First-principles data

According to GGA-PBEsol, Ba2IrO4 (I4/mmm) (-0.5% biaxial strain in the (110) plane) has a DOS near EF (about ±0.2 eV) of 0.509 states/eV per atom, a total energy per atom referenced to zero strain of 0.504 meV atom⁻¹ and an average in-plane stress (tensile positive) of -1.121 GPa.